First-principles data

* Pd1 Rh1 (space group P3m1): r2SCAN cell parameter a 2.724 Å, c lattice constant 8.922 Å, density 12.12 g cm⁻³, average nearest-neighbor distance 2.678 Å
* Ga1 Hf1 Pd1 Ru1 (space group I-4m2): PBEsol+SOC density of electronic states g(E) within roughly 0.2 eV on either side of the Fermi level 0.284 states/eV per atom, average Fermi velocity 6.493 10⁵ m/s